First-principles data

| crystal | theory | remark | bond strength (BDE, 0 K) [eV] |
|---|---|---|---|
| gas-phase IrFCl2 fragmenting into IrFCl and atomic chlorine | CCSD(T)//ωB97X-D3(BJ) | not checked against measurements | 2.43 |